Simulation summary

* bare Cu(111), surface Cu atom (bonded to 9 Cu, and to Al of the adsorbate; level with the adsorbate-free surface's top heavy atom; one of 3 alike) beside intact adsorbed Al2Cl6, coverage 1.14 per nm²: PBEsol ΔSCF on r2SCAN+rVV10 geometries (remark: its lab check passed, but had no case like this; partly dissociated, with a bond stretched by over 18%; at best metastable, as a reacted form is lower) core-level Cu 2p3/2 binding energy (from the Fermi level, calibrated to one measured line) 932.79 eV, core-level Cu 2p3/2 binding-energy shift (relative to the substrate's own line) -0.02 eV